Calculated properties

With LAK + Landauer transport, we obtain for Ni at the Σ9 (221)[1-10] symmetric tilt boundary in face-centred cubic Cu (Cu-site substitution, solute areal density 2.61 nm⁻²) (remark: the same calculation in r2SCAN missed its lab check on pure metals' clean boundaries; the solute hardly binds there; the solute's site lies off the boundary plane; may not be converged) a ΔRA relative to the clean boundary of 0.049 fΩ m², an areal resistance of 0.303 fΩ m², a mean reflection coefficient for electrons of 25.6 % and a Landauer G/A of 0.8458 ×10¹⁵ S/m².